r²SCAN + spin-orbit coupling run on Ag2CdSiTe3S (space group Cm), holes (remark: The undoped crystal's own electrons and holes change the coefficient by 10 μV/K or more up to 10¹⁹ per cm³ at 900 K, and the second set's often at heavier doping and lower temperature too. Those values hang on the gap, and on giving electrons and holes the same relaxation time. r2SCAN usually makes a gap too narrow. HSE06 gives these bands a gap of 1.13 eV) finished: maximum PF/τ at 300 K = 9.8 ×10¹⁰ W/(m K² s), maximum PF/τ at 600 K = 28 ×10¹⁰ W/(m K² s), maximum PF/τ at 900 K = 43 ×10¹⁰ W/(m K² s)